Calculated properties

Task: estimate the r²SCAN+rVV10 result for a cluster of 5 In atoms on the bare TaC(100) surface (most stable of the structures adsorbed flat).
Answer: shortest In-In distance within the cluster 3.19 Å, shortest distance to a surface C atom 2.39 Å, net Bader charge on the cluster 0.65 e, net Hirshfeld spin moment on the cluster 0.0 μB and adhesion energy against the free cluster frozen in this shape (positive if bound) 8.01 eV